BaAgCrTe3 (P21/m), (010)-layered antiferromagnetic order
functional: r²SCAN
computed E_g (direct): 0.527 eV

Hf2Pt2S3Se5 (P3m1)
functional: HSE06+D3
computed E_g (direct): 1.644 eV